Simulation summary

Calculations on a Ga atom (bonded to 4 O; to 5 O without the defect; 2.09 Å from the defect) at an O vacancy holding two H (charge +2; as one H on metal and a hydroxyl; the missing O was bonded to 1 In and 2 Ga; nearest metals Ga at 1.9 Å, Ga at 2.1 Å, In at 2.3 Å, Zn at 2.9 Å and Zn at 3.1 Å) in amorphous InGaZnO₄ with r2SCAN (remark: not checked against measurements; a learned potential made the glass; includes a lasting rearrangement of the glass; without the cell's charged background, about 0.2 eV higher per unit of positive charge; with the core hole its sign may differ) yield an initial-state chemical shift of the Ga 1s binding energy from its mean in the defect-free film of 0.08 eV and a Ga 1s binding energy shift without final-state effects, relative to the same atom in the absence of the defect of 0.51 eV.